DFT results

Task: estimate the PET-OMat-S (machine-learned potential) result for Ag$_{2}$Li (P2/m).
Answer: volume 17 A^3/atom

Q: What does r2SCAN meta-GGA give for chalcopyrite As$_{2}$MgSi?
A: The volume is 23 A^3/atom.